PBE0@PBE gives HfZr2O6 (space group #5) (uniaxial [100] strain of -2.4%) a calculated smallest direct gap of 6.926 eV. DFT-PBE gives AgAlSSe (space group Cc) (-1.5% biaxial strain in the (010) plane) a calculated smallest direct gap of 1.514 eV.